With the Boltzmann equation for a metal (r²SCAN, scaled by Ziman's formula, with PBEsol's spin-orbit correction), we obtain for Ag4LuPd4Y (#38) (spin-orbit: if heavy) a r2SCAN Ziman electron-phonon resistivity at 77 K, SOC-corrected where applicable of 1.42 micro-ohm cm.